Computed values

Ca2Al2O5 in Ima2 by Boltzmann equation in the hybrid HSE06 => share of the lattice thermal conductivity that is tunnelling between modes at 300 K by the Boltzmann equation in HSE06 17.11 %, ratio of the best direction's lattice thermal conductivity to the worst's at 300 K by the Boltzmann equation in HSE06 1.34, lattice thermal conductivity in HSE06 at 300 K in the worst direction 4.52 W/(m K), mean width of the phonons, as a share of their frequency, at 300 K by the Boltzmann equation in HSE06 3.67 %, mean lattice thermal conductivity at 300 K by the Boltzmann equation in HSE06 5.29 W/(m K)
monoclinic AlScCaSiO6 in P21/c, no. 14 by Boltzmann equation in the hybrid HSE06 => share of the lattice thermal conductivity that is tunnelling between modes at 300 K by the Boltzmann equation in HSE06 14.61 %, ratio of the best direction's lattice thermal conductivity to the worst's at 300 K by the Boltzmann equation in HSE06 1.57, lattice thermal conductivity in its worst direction at 300 K by the Boltzmann equation in HSE06 4.08 W/(m K), mean width of the phonons, as a share of their frequency, in HSE06 at 300 K 1.7 %, mean lattice thermal conductivity at 300 K by the Boltzmann equation in HSE06 4.93 W/(m K)
chalcopyrite CuBS2 by Boltzmann equation in the hybrid HSE06 => share of the lattice thermal conductivity that is tunnelling between modes at 300 K by the Boltzmann equation in HSE06 2.17 %, ratio of the best direction's lattice thermal conductivity to the worst's at 300 K by the Boltzmann equation in HSE06 1.18, lattice thermal conductivity in its worst direction at 300 K by the Boltzmann equation in HSE06 10.24 W/(m K), mean width of the phonons, as a share of their frequency, at 300 K by the Boltzmann equation in HSE06 1.78 %, mean lattice thermal conductivity in HSE06 at 300 K 10.84 W/(m K)
hexagonal YRbTe2 in P63/mmc, no. 194 by Boltzmann equation in the hybrid HSE06 => share of the lattice thermal conductivity that is tunnelling between modes at 300 K by the Boltzmann equation in HSE06 3.59 %, ratio of the lattice thermal conductivity in HSE06 at 300 K in the best direction to that in the worst 2.06, lattice thermal conductivity in HSE06 at 300 K in the worst direction 1.27 W/(m K), mean width of the phonons, as a share of their frequency, in HSE06 at 300 K 1.6 %, mean lattice thermal conductivity at 300 K by the Boltzmann equation in HSE06 2.17 W/(m K)
cubic Ca2SiO4 in Fd-3m, no. 227 by Boltzmann equation in the hybrid HSE06 => share of the lattice thermal conductivity that is tunnelling between modes at 300 K by the Boltzmann equation in HSE06 6.03 %, ratio of the best direction's lattice thermal conductivity to the worst's at 300 K by the Boltzmann equation in HSE06 1.00, lattice thermal conductivity in HSE06 at 300 K in the worst direction 8.10 W/(m K), mean width of the phonons, as a share of their frequency, at 300 K by the Boltzmann equation in HSE06 2.22 %, mean lattice thermal conductivity at 300 K by the Boltzmann equation in HSE06 8.06 W/(m K)
cubic ordered Mg0.75Hg0.25Te in P-43m, no. 215 by Boltzmann equation in the hybrid HSE06 => share of the lattice thermal conductivity that is tunnelling between modes at 300 K by the Boltzmann equation in HSE06 2.85 %, ratio of the best direction's lattice thermal conductivity to the worst's at 300 K by the Boltzmann equation in HSE06 1.00, lattice thermal conductivity in its worst direction at 300 K by the Boltzmann equation in HSE06 3.06 W/(m K), mean width of the phonons, as a share of their frequency, at 300 K by the Boltzmann equation in HSE06 1.59 %, mean lattice thermal conductivity at 300 K by the Boltzmann equation in HSE06 3.06 W/(m K), mean lattice thermal conductivity in HSE06 at 300 K in grains of 20 nm 1.07 W/(m K)
tetragonal MgAg2GeO4 in I-4, no. 82 by Boltzmann equation in the hybrid HSE06 => share of the lattice thermal conductivity that is tunnelling between modes at 300 K by the Boltzmann equation in HSE06 30.00 %, ratio of the best direction's lattice thermal conductivity to the worst's at 300 K by the Boltzmann equation in HSE06 1.19, lattice thermal conductivity in its worst direction at 300 K by the Boltzmann equation in HSE06 0.90 W/(m K), mean width of the phonons, as a share of their frequency, at 300 K by the Boltzmann equation in HSE06 6.80 %, mean lattice thermal conductivity in HSE06 at 300 K 1 W/(m K)
rhombohedral Sc6TeO12 in R-3, no. 148 by Boltzmann equation in the hybrid HSE06 => share of the lattice thermal conductivity that is tunnelling between modes at 300 K by the Boltzmann equation in HSE06 9.22 %, ratio of the best direction's lattice thermal conductivity to the worst's at 300 K by the Boltzmann equation in HSE06 1.36, lattice thermal conductivity in HSE06 at 300 K in the worst direction 7.10 W/(m K), mean width of the phonons, as a share of their frequency, at 300 K by the Boltzmann equation in HSE06 1.86 %, mean lattice thermal conductivity at 300 K by the Boltzmann equation in HSE06 7.92 W/(m K)
rhombohedral Bi8Te3 in R-3m, no. 166 by Boltzmann equation in the hybrid HSE06+D3 => share of the lattice thermal conductivity that is tunnelling between modes at 300 K by the Boltzmann equation in HSE06 6.59 %, mean width of the phonons, as a share of their frequency, at 300 K by the Boltzmann equation in HSE06 1.39 %
TlCuHfSe3 in Cmcm by Boltzmann equation in the hybrid HSE06 => share of the lattice thermal conductivity that is tunnelling between modes at 300 K by the Boltzmann equation in HSE06 20.41 %, ratio of the best direction's lattice thermal conductivity to the worst's at 300 K by the Boltzmann equation in HSE06 4.50, lattice thermal conductivity in its worst direction at 300 K by the Boltzmann equation in HSE06 0.25 W/(m K), mean width of the phonons, as a share of their frequency, at 300 K by the Boltzmann equation in HSE06 6.76 %, mean lattice thermal conductivity in HSE06 at 300 K 0.759 W/(m K)
tetragonal Al2SiTe in I-42d, no. 122 by Boltzmann equation in the hybrid HSE06 => share of the lattice thermal conductivity that is tunnelling between modes at 300 K by the Boltzmann equation in HSE06 0.67 %, ratio of the best direction's lattice thermal conductivity to the worst's at 300 K by the Boltzmann equation in HSE06 1.09, lattice thermal conductivity in its worst direction at 300 K by the Boltzmann equation in HSE06 14.99 W/(m K), mean width of the phonons, as a share of their frequency, in HSE06 at 300 K 0.7 %, mean lattice thermal conductivity at 300 K by the Boltzmann equation in HSE06 15.93 W/(m K)
monoclinic PtSO4 in C2/c, no. 15 by Boltzmann equation in the hybrid HSE06 => share of the lattice thermal conductivity that is tunnelling between modes at 300 K by the Boltzmann equation in HSE06 1.43 %, ratio of the best direction's lattice thermal conductivity to the worst's at 300 K by the Boltzmann equation in HSE06 1.47, lattice thermal conductivity in its worst direction at 300 K by the Boltzmann equation in HSE06 9.83 W/(m K), mean width of the phonons, as a share of their frequency, in HSE06 at 300 K 1.8 %, mean lattice thermal conductivity in HSE06 at 300 K 11.85 W/(m K)
MgO in Fm-3m by Boltzmann equation in the hybrid HSE06 => share of the lattice thermal conductivity that is tunnelling between modes at 300 K by the Boltzmann equation in HSE06 0.44 %, ratio of the best direction's lattice thermal conductivity to the worst's at 300 K by the Boltzmann equation in HSE06 1.00, lattice thermal conductivity in its worst direction at 300 K by the Boltzmann equation in HSE06 54.28 W/(m K), mean width of the phonons, as a share of their frequency, at 300 K by the Boltzmann equation in HSE06 0.80 %, mean lattice thermal conductivity at 300 K by the Boltzmann equation in HSE06 54.28 W/(m K), mean lattice thermal conductivity in HSE06 at 300 K in grains of 20 nm 19.16 W/(m K); vs expt.: thermal conductivity = 42 W/(m K) (ceramic, 293 K, commercial material)
cubic ordered ZnSe0.75S0.25 in P-43m, no. 215 by Boltzmann equation in the hybrid HSE06 => share of the lattice thermal conductivity that is tunnelling between modes at 300 K by the Boltzmann equation in HSE06 1.88 %, ratio of the best direction's lattice thermal conductivity to the worst's at 300 K by the Boltzmann equation in HSE06 1.00, lattice thermal conductivity in its worst direction at 300 K by the Boltzmann equation in HSE06 16.06 W/(m K), mean width of the phonons, as a share of their frequency, at 300 K by the Boltzmann equation in HSE06 1.25 %, mean lattice thermal conductivity at 300 K by the Boltzmann equation in HSE06 16.06 W/(m K), mean lattice thermal conductivity in HSE06 at 300 K in grains of 20 nm 3.31 W/(m K)
RuAsTe in P21/c by Boltzmann equation in the hybrid HSE06 => share of the lattice thermal conductivity that is tunnelling between modes at 300 K by the Boltzmann equation in HSE06 0.36 %, ratio of the best direction's lattice thermal conductivity to the worst's at 300 K by the Boltzmann equation in HSE06 1.16, lattice thermal conductivity in its worst direction at 300 K by the Boltzmann equation in HSE06 24.74 W/(m K), mean width of the phonons, as a share of their frequency, at 300 K by the Boltzmann equation in HSE06 0.18 %, mean lattice thermal conductivity in HSE06 at 300 K 26.8 W/(m K)
monoclinic MoLuO4 in C2/c, no. 15 by Boltzmann equation in the hybrid HSE06 => share of the lattice thermal conductivity that is tunnelling between modes at 300 K by the Boltzmann equation in HSE06 6.43 %, mean width of the phonons, as a share of their frequency, at 300 K by the Boltzmann equation in HSE06 2.19 %